{"formula": "amorphous In-Ga oxide (In:Ga = 2:1)", "case": "O vacancy (charge +1; the missing O was bonded to 2 In and 2 Ga; nearest metals Ga at 1.8 Å, Ga at 1.9 Å, In at 2.6 Å, In at 2.9 Å and Ga at 3.4 Å)", "xc": "HSE06", "remark": "not checked against measurements; a learned potential made the glass", "energy relative to the average of the two neighboring charge states (positive if this form is never stable) [eV]": 2.12}
{"formula": "amorphous In-Ga-Zn oxide (In:Ga:Zn = 1:3:2)", "case": "Ga atom (with a share of the trapped electrons; neighbours O at 1.89, 1.89 and 1.91 Å; nearest metal Ga at 2.38 Å; 1.74 Å from the defect) at an O vacancy holding one H (charge -1; as H on metal; the missing O was bonded to 2 Ga and 1 Zn; nearest metals Ga at 1.5 Å, Ga at 1.7 Å, Zn at 2.3 Å, Ga at 3.2 Å and Ga at 3.3 Å)", "xc": "LAK on r2SCAN geometries", "remark": "such values missed their lab check; a learned potential made the glass; metals trap two of the electrons, and in HSE06 such forms are almost never as stable as charge +1", "⁷¹Ga quadrupole coupling constant (C_Q) [MHz]": -25.7, "EFG tensor asymmetry": 0.22}
{"formula": "SiH3CH3* dissociation to CH3* and SiH3* on Co–Si-terminated CoSi(100) with an adlayer of 20.5 Co atoms nm⁻²", "case": "surface cell area 1.17 nm²", "xc": "rev-vdW-DF2", "remark": "this method missed its lab check on clean surfaces' barriers; a pose with a barely broken bond is lower; an adsorbed state may be short-lived; it may split as it lands; the path may rise further; only an estimate, as no saddle converged; further bonds break past the saddle", "activation energy (Ea) relative to the adsorbed reactant state [eV]": 0.25}
{"formula": "interstitial H near the a-HfO2/a-In2O3 interface", "case": "z = 0.9 Å into a-In2O3 (z = 0 at interface 1), nearest bonded atoms 1 O at q = +1 and 1 In at q = -1", "xc": "r2SCAN", "remark": "one site in one model; shallow levels aren't counted", "stable charge state q for any EF in the a-In2O3 gap [e]": 1}
{"formula": "gas-phase ion-pair formation e⁻ + GeH2(NMe2)2 → GeH(NMe2)2⁺ + H⁻ + e⁻", "xc": "CCSD(T)//ωB97X-D3(BJ)", "remark": "not checked against measurements", "minimum energy thermochemically required for the reaction at 0 K [eV]": 8.50}
{"formula": "amorphous ternary oxide containing indium and zinc in a mole ratio of 5 to 1", "case": "O atom (bonded to 4 In at 2.12 to 2.25 Å), pristine, quenched model 6", "xc": "r2SCAN with semicore states", "remark": "such values missed their lab check; a learned potential made the glass; the sign means little, as η is near 1", "¹⁷O quadrupole coupling constant (C_Q) [MHz]": -1.28}
{"formula": "SnCl2F2 + HF → SnClF3 + HCl (gas-phase protonolysis)", "xc": "transition-state theory with Eckart tunneling on ωB97M-V//ωB97X-D3(BJ)", "remark": "this method missed its lab check on rates", "decadic logarithm of the reaction rate constant in cm³ per molecule per second at 100 °C in the high-pressure limit": -20.5, "decadic logarithm of the reaction rate constant in cm³ per molecule per second at 200 °C in the high-pressure limit": -19.0, "decadic logarithm of the reaction rate constant in cm³ per molecule per second at 300 °C in the high-pressure limit": -17.9, "decadic logarithm of the reaction rate constant in cm³ per molecule per second at 400 °C in the high-pressure limit": -17.1}
{"formula": "amorphous In-Zn oxide (In:Zn = 2:1)", "case": "In atom (bonded to 6 O at 2.12 to 2.26 Å), defect-free, quenched sample 4", "xc": "LAK on r2SCAN geometries", "remark": "such values missed their lab check, which had only other elements; a learned potential made the glass", "C_Q (e²qQ/h) of ¹¹⁵In [MHz]": 124}